ZnMgTe₂ (P3m1, no. 156) | r2SCAN + spin-orbit coupling | undoped conductivity over relaxation time (a, 900 K) 0.00023 ×10¹⁸ per Ω m s | undoped conductivity over relaxation time (c, 900 K) 0.00012 ×10¹⁸ per Ω m s